{"formula": "tetragonal Y2Co5P2", "sg": "No. 123", "case": "+3% biaxial strain parallel to (001)", "xc": "r2SCAN", "electronic DOS in a window of about ±0.2 eV centered on the Fermi energy [states/eV per atom]": 0.654, "spin polarization ratio near the Fermi energy [%]": -23.42, "maximum site-projected spin moment [μB]": 1.501}